Calculated properties

| Crystal | Symmetry | Method | Formation energy [eV per atom] |
|---|---|---|---|
| Sc2In3N5 | Imm2 | MACE-MPA-0 (machine-learned potential) | -0.62 |
| InGaGe2O7 | Imma | r2SCAN meta-GGA | -1.78 |